{"compound": "a-GaZnO (Ga:Zn = 2:1)", "system": "Ga atom (bonded to 5 O at 1.85 to 2.07 Å), defect-free, melt-quenched sample 3", "method": "r2SCAN", "remark": "such values missed their lab check; a learned potential made the glass", "⁷¹Ga QCC (C_Q) [MHz]": 19.3, "quadrupolar asymmetry parameter ηQ": 0.37}
{"compound": "gaseous BMe2(NSi2H6)", "system": "name: (disilylamino)dimethylborane", "method": "binary-encounter-Bethe (BEB) theory on Hartree-Fock orbitals with an ωB97M-V threshold", "remark": "this method missed its lab check", "σ_max (total electron-impact ionization) [Å²]": 17.2}
{"compound": "aqueous cleavage of the Si-O bond of Si(OH)2-O in the ring Si(OH)2O(SiH2O)3 (a cluster model of SiO2) by HF with H3PO4", "system": "with 3 extra water molecules treated explicitly, 1 mol L⁻¹ preassembled etchant, via an associative pathway", "method": "ωB97M-V/SMD//B3LYP-D4", "remark": "this method missed its lab check; in ωB97M-V/SMD it lies below a neighboring minimum, so is no barrier from that side", "free energy of the second transition state (Si–O bond breaking and hydrogen transfer) with respect to the isolated reactants at 25 °C [kJ/mol]": 43.9}
{"compound": "bare wurtzite ZnO(10-10) surface", "system": "surface Zn atom (bonded to 3 O, and to F of the adsorbate; 0.1 Å above the adsorbate-free surface's top heavy atom; Zn-O 1.96 to 2.09 Å, Zn-adsorbate F 1.90 Å) beside reacted NF3 (split into FN (on O) and 2 × F (on Zn)), surface coverage 0.75 nm⁻²", "method": "PBEsol ΔSCF on r2SCAN+rVV10 geometries", "remark": "its lab check passed, but had no case like this; other products may be lower", "ΔEB(Zn 2p3/2) relative to the substrate line [eV]": 0.68}
{"compound": "additional C atom in a-TaN", "system": "averaged over supercells, no ZPE correction", "method": "PBEsol on rescaled r2SCAN geometries", "remark": "not checked against measurements; a most stable site has a host atom moved to another place, and a lower one may have been missed; an unconverged hop may be higher; leaves out a cell with no converged saddle; for H in metallic glasses such barriers are mostly above the measured ones; a learned potential made the glass", "diffusion activation energy [eV]": 4.06}
{"compound": "otherwise H-saturated Si(110) surface", "system": "band of the bend of SiH bonded to three Si (4 modes per cell) at the reacting site after the step Br* + H* → HBr(g) (at two bonded surface atoms (Ge-Br and Ge-H)), computational cell 1.3 nm² in area", "method": "rev-vdW-DF2", "remark": "the product may have lower forms", "intensity-weighted band centre (harmonic) [cm^-1]": 603}
{"compound": "4H-SiC", "space_group": "P63mc", "system": "interstitial Pt, 4H polytype, charge 0, atom: C with 3 Si at 1.78 to 1.90 Å and 1 Pt at 2.00 Å, 2.0 Å from the defect", "method": "HSE06 ΔSCF on r2SCAN geometries", "remark": "such values missed their lab check", "C 1s XPS chemical shift vs. the equivalent site in the defect-free crystal [eV]": -0.75, "ΔEB(C 1s) relative to the perfect-crystal C site average [eV]": -0.77}
{"compound": "Al(CH3)2* → Al(CH3)* + CH3* on the Al/Rh-terminated RhAl(110) surface with 9.9 preadsorbed Al atoms/nm²", "system": "slab area 1.01 × 10⁻¹⁴ cm² per cell", "method": "rev-vdW-DF2", "remark": "this method puts whole depositions too far uphill", "reaction energy for separately adsorbed reactants and products [eV]": -1.00}
{"compound": "the aqueous cleavage of the Si-N bond of Si(NH2)3-NHBH2 (a cluster model of SiBN) by HF", "system": "3 further explicit waters, etchant at 1 mol/L, associative path", "method": "r2SCAN-D4/SMD//B3LYP-D4", "remark": "this method missed its lab check; probably overstates the barrier, as another protonated group would leave first; ωB97M-V's Si-N barriers are far below those from measured etch rates", "Gibbs free energy barrier at 25 °C (largest rise from the reactants or any preceding minimum) [kJ/mol]": 85.6}
{"compound": "bare Mo(110)", "system": "band of the C-O stretch of O bonded to C and two Mo (the higher in wavenumber of 2 such; one mode per cell) at the reacting site after the step CoCp(CO)2 → Co(C5H5)(CO)* + CO*, 1.1 nm² cell", "method": "rev-vdW-DF2", "remark": "the product may have lower forms", "mean internuclear distance r of the bonds taking part in the stretch [Å]": 1.280}
{"compound": "an O vacancy near the interface of amorphous Al2O3 on amorphous SiO2", "system": "3.2 Å into the amorphous Al2O3 from interface 2, at a site bonded to 3 Al", "method": "HSE06", "remark": "one site in one model; shallow levels aren't counted; a lower structure may be missing", "equilibrium trap charge state with EF at Ev of a-Al2O3 [e]": 2, "stable charge state with the Fermi level at the conduction band minimum of a-Al2O3 [e]": 0.00}
{"compound": "aqueous [Zr(C3H2O4)2(OH)(H2O)2]⁻ ion", "system": "pentagonal bipyramidal, singlet, ligand bound by 4 carboxyl O; ligand, in any protonation state: malonate", "method": "ωB97M-V/SMD//B3LYP-D4 with no outer waters", "smallest Wiberg bond index for carboxy O atoms bound to Zr": 0.46, "largest Wiberg bond index between Zr and a carboxyl O of the ligand": 0.52, "WBO(Zr–OH)": 0.93, "Zr–O(water) Wiberg bond order": 0.32}
{"compound": "amorphous Al2O3/amorphous In3GaZn2O8 heterostructure", "system": "Zn atom (bonded to 3 O at 1.92 to 2.06 Å, 1 Zn at 2.44 Å and 1 In at 2.95 Å; 1.5 Å from the defect's centre; 5.4 Å into the amorphous In3GaZn2O8 from the interface) at an O vacancy (charge 0; 5.2 Å into the amorphous In3GaZn2O8 from the interface) in a stack", "method": "HSE06 ΔSCF", "remark": "atoms' shifts narrowly missed their lab check; one small model of the interface", "Zn 2p BE shift vs. the same atom without the defect [eV]": 0.00}
{"compound": "rutile TiO2", "space_group": "P42/mnm", "system": "Tc on Ti's site, charge 0, spin 3/2, about D2h symmetry, nucleus: O with 2 Ti at 1.94 to 1.96 Å and 1 Tc at 1.99 Å, 1.99 Å from the atom with the most spin, mean of 4 alike", "method": "DD-PBE0 on HSE06 geometries", "a_iso(¹⁷O) [MHz]": 0.08, "¹⁷O dipolar hyperfine coupling T (A∥ = a_iso + 2T) [MHz]": 2.50, "net unpaired spin inside the atomic Voronoi polyhedron [electrons]": 0.090}
{"compound": "bare Co(0001)", "system": "intact adsorbed BuOH, coverage 1.19 per nm²", "method": "r2SCAN on r2SCAN+rVV10 geometries", "work function Φ of the adsorbate/substrate system [eV]": 3.79}
{"compound": "amorphous 1:4:1 indium-gallium-zinc oxide", "system": "O atom (neighbours Ga at 1.85 Å (which has 4 O), Ga at 1.95 Å (5 O), In at 2.10 Å (5 O); 2.66 Å from the defect) at an O vacancy (charge 0; the missing O was bonded to 3 In and 1 Ga; nearest metals Ga at 1.6 Å, In at 1.8 Å, In at 2.6 Å, In at 2.7 Å and Ga at 3.2 Å), broadening width 1 eV, energies corrected to reproduce the experimental peak in ZnO", "method": "r2SCAN with half a core hole", "remark": "such values missed their lab check; a learned potential made the glass", "oxygen K-edge photoabsorption onset (defined by σ reaching 0.25 Mb) [eV]": 531.90, "spectral centroid Ec of the oxygen K-edge absorption in the range 528 to 548 eV [eV]": 539.03, "X-ray absorption peak energy Ep (O K edge, 1st of 3 peaks) [eV]": 535.0, "O K-edge XAS peak position (peak 2 of 3) [eV]": 539.0, "O K-edge absorption peak energy (3rd of 3 peaks) [eV]": 541.9}
{"compound": "amorphous Si3N4 with 4.3 NH2 and 4.3 NH per nm²", "system": "etch step (*N)3SiF + HF(g) + HF(g) → (*N)2SiF2 + *NH + HF(g) (HF breaking the Si-N back bond, with a second HF as the proton's relay), at the Si that starts bonded to F at 1.60, N at 1.73, N at 1.76 and N at 1.78 Å, whose 1.78 Å bond breaks, 1.16 nm² cell", "method": "r2SCAN+rVV10", "remark": "not checked against measurements; its edge-sharing tetrahedra may be unusually reactive; one patch of a glass that a learned potential made; one site of one small amorphous model; the surface is metastable, as it has a lower form", "overall reaction energy (isolated reactants to isolated products) [eV]": -2.08, "ΔE_rxn from isolated reactants to adsorbed products (before desorption) [eV]": -2.58, "desorption energy E_des of the volatile product [eV]": 0.49}
{"compound": "F on Se's site in free-standing monolayer GeSe (puckered)", "method": "dielectric-dependent range-separated hybrid r2SCAN", "remark": "the same atoms are lower as another defect; such values missed their lab check", "(0/-1) defect level above the top of the valence band [eV]": 1.25, "(0/-1) defect level below the bottom of the conduction band [eV]": 1.41, "vacuum-aligned ε(0/-1) [eV]": -4.27}
{"compound": "InP (indium phosphide)", "system": "silicon–vacancy defect pair (SiIn–VIn), charge -1, C1 symmetry, local vibrational mode: the 6th highest of 7, in a phonon gap", "method": "r2SCAN", "KE(defect Si)/KE(mode)": 0.29, "higher of the kinetic energy distribution (KED) fractions for the 2 phosphorus atoms 2.34 Å from the defect's silicon": 0.23, "mode KE fraction on one P (2.32 Å from defect Si)": 0.10, "mode KE fraction on one P (2.25 Å from defect Si)": 0.05, "mode KE fraction on one P at 2.34 Å from defect Si (lower of 2 values)": 0.04, "squared amplitude of the normalized mass-weighted eigenvector on an In atom close to the defect": 0.03}
{"compound": "HF2⁻-mediated aqueous cleavage, with NH4⁺, of the Si-Si bond of SiF2-Si on a cage edge, in a ten-atom silicon cluster model capped with H mimicking a (100) face", "system": "with 3 extra water molecules treated explicitly, 1 mol L⁻¹ preassembled etchant, via an associative pathway", "method": "ωB97M-V/SMD//B3LYP-D4", "remark": "this method missed its lab check", "gas-phase electronic component of the free-energy barrier at 25 °C [kJ/mol]": 7.1, "continuum solvation contribution to ΔG‡ at 25 °C [kJ/mol]": -11.9, "zero-point energy contribution to the Gibbs free energy of activation at 25 °C [kJ/mol]": -2.1, "thermal enthalpy contribution to ΔG‡ at 25 °C [kJ/mol]": 0.6, "entropy term (-TΔS) of the free energy barrier at 25 °C [kJ/mol]": 53.9}
{"compound": "H-occupied O vacancy in amorphous In-Y oxide with In:Y = 5:1", "system": "averaged over sites", "method": "DD-PBE0", "remark": "a learned potential made the glass; not checked against measurements; leaves out levels buried in the valence band, so may be too shallow; some of its traps are shallow in r2SCAN, and may ionise in a larger cell", "position of the filled Kohn-Sham defect state relative to the CBM, q = -1 [eV]": -1.24}
{"compound": "a single Ti adatom at a B step (with a triangular microfacet) of Ag(111)", "method": "transition-state theory on RPBE with r2SCAN+rVV10's prefactor", "remark": "the same calculation in r2SCAN+rVV10 missed its lab check on barriers; the adatom is metastable, as it's lower once it enters or rearranges the surface", "rate constant k(25 °C) per path for descent of the step by hopping [s⁻¹]": 720, "rate constant k(100 °C) per path for descent of the step by hopping [s⁻¹]": 57000, "rate constant k(250 °C) per path for descent of the step by hopping [s⁻¹]": 8.2e+06, "rate constant k(400 °C) per path for descent of the step by hopping [s⁻¹]": 1.3e+08}
{"compound": "GeO2/Ge(001) stack", "system": "Ge atom (bonded to 5 O at 1.75 to 2.00 Å; 3.3 Å from the defect's centre; 2.9 Å into the amorphous GeO2 from the interface) at interstitial H (charge -1; 0.1 Å into the amorphous GeO2 from the interface) in a stack", "method": "HSE06 ΔSCF", "remark": "atoms' shifts narrowly missed their lab check; one small model of the interface; includes a wider rearrangement of the stack; atoms move off their sites", "Ge 2p BE shift vs. the same atom without the defect [eV]": -0.53}
{"compound": "amorphous 5:1:3 indium-gallium-zinc oxide", "system": "Zn atom (bonded to 4 O; 2.58 Å from the defect) at interstitial H (charge -1; as a hydroxyl; nearest metals Zn at 2.6 Å, In at 2.6 Å, Ga at 2.6 Å, Zn at 2.6 Å and Ga at 2.7 Å)", "method": "LAK on r2SCAN geometries", "remark": "such values missed their lab check; a learned potential made the glass; it may ionize in a larger cell; metals trap two of the electrons, and in HSE06 such forms are almost never as stable as charge +1; includes a lasting rearrangement of the glass", "zinc-67 quadrupolar coupling C_Q [MHz]": 15.0}
{"compound": "SiGe etching by aqueous OH⁻ plus N(CH3)4⁺ (cluster SiH(OH)2-GeH3, Si-Ge bond broken)", "system": "with 3 extra water molecules treated explicitly, 1 mol L⁻¹ preassembled etchant, via an associative pathway", "method": "PBE0-D3(BJ)/SMD//B3LYP-D4", "remark": "this method missed its lab check; the change with temperature is unreliable; ωB97M-V's barriers for Ge and SiGe are far above those from measured etch rates", "log10 of the Eyring rate constant per bond (s⁻¹) at 80 °C and 1 M preassociated etchant": 5.7}
{"compound": "the reaction SiH2Cl2* → SiHCl2* + H* on Si-terminated Mo3Si(110) precovered with 3.7 N(CH3)2 per nm²", "system": "1.35 nm² cell", "method": "harmonic transition-state theory on optB88-vdW//rev-vdW-DF2", "remark": "the same calculation in rev-vdW-DF2 missed its lab check on clean surfaces' barriers; the layer rearranges into a higher form than its reference, and a lower one may exist; the search may have missed a lower arrangement of the layer", "lg(k_fwd/s⁻¹) at 200 °C": 10.3, "lg(k_fwd/s⁻¹) at 300 °C": 10.8, "lg(k_fwd/s⁻¹) at 400 °C": 11.2, "log10 of the reverse reaction rate per site in s⁻¹ at unit coverages and 300 °C": 12.8, "log10 of the reactive sticking coefficient at 300 °C, neglecting site blocking by the layer": 0.0}
{"compound": "free-standing (001) slab of antipolar orthorhombic (Pbca) Hf0.5Zr0.5O2 with 6 cation layers", "system": "(hkl) relative to a 10.0 Å × 5.2 Å × 5.1 Å cell, planes alternately Hf and Zr, adsorbate-free, 1 Sr on Hf sites with 1 V_O per 53 Å² cell, dopants one cation layer below the surface", "method": "one-shot HSE06 on r2SCAN+rVV10 orbitals and geometries", "remark": "not checked against measurements; includes a lasting rearrangement of the host; the k-mesh can miss a band edge", "ionisation potential of the dopant-side surface [eV]": 9.19, "ionization energy I of the face farther from the dopants [eV]": 7.15, "electron affinity (E_vac − EC), near-dopant face [eV]": 4.76, "χ (surface far from the dopants) [eV]": 2.72, "theoretical energy band gap (counting any surface states) [eV]": 4.4}
{"compound": "CO adsorbed on O-precovered Ir(211) with 5.5 O atoms per nm²", "system": "slab area 1.09 × 10⁻¹⁴ cm² per cell", "method": "RPBE//rev-vdW-DF2", "remark": "the same calculation in rev-vdW-DF2 missed its lab check on clean surfaces", "ΔE_ads (negative for stable adsorption) [eV]": -1.65, "change in adsorption energy relative to the clean surface (positive = weaker binding) [eV]": 0.49}
{"compound": "intermediate of the gas-phase oxidative addition Cu(hfac) + SiH2Cl2 → Cu(SiH2Cl)(hfac)Cl", "system": "singlet, with both the old and the new bonds; hfac: hexafluoroacetylacetonate", "method": "ωB97X-D3(BJ)", "S − S(separated reactants) at 298 K and 1 bar [J/(mol K)]": -160.4, "total Hirshfeld charge of the reactant 1 fragment [e]": -0.12}
{"compound": "SiCl4* dissociation into SiCl3* and Cl* on the Si-terminated (112) surface of tetragonal WSi2 with 2.4 preadsorbed O atoms per nm²", "system": "slab area 1.24 × 10⁻¹⁴ cm² per cell", "method": "RPBE//rev-vdW-DF2", "remark": "the layer rearranges into a lower form than its reference; the layer has a lower arrangement that the search missed; counts from the reactant's rearranged layer; the top may be too high, as its layer is in a higher form than the reactant's; the reactant is unbound in this method, so this means little", "forward activation barrier from the adsorbed reactant [eV]": 1.12}
{"compound": "a-GaZnO (Ga:Zn = 1:2)", "system": "O atom (bonded to 2 Ga and 1 Zn; 3.09 Å from the defect) at interstitial H (charge -1; as H on metal; nearest metals Ga at 1.6 Å, Ga at 2.4 Å, Zn at 3.0 Å, Zn at 3.2 Å and Zn at 3.3 Å)", "method": "LAK on r2SCAN geometries", "remark": "such values missed their lab check; a learned potential made the glass; usually not the lowest form at this charge; includes a lasting rearrangement of the glass", "¹⁷O QCC (C_Q) [MHz]": 5.49}
{"compound": "amorphous InGaZnO4 (quenching rate = 3 K/ps) with one O atom replaced by Cl", "system": "averaged over sites", "method": "r2SCAN", "remark": "a learned potential made the glass; not checked against measurements; a lower hop is often missed; one hop doesn't show how mobile it is; the sites that gave a value needn't be typical", "lowest Em for one Cl hop, q = +1 [eV]": 2.11}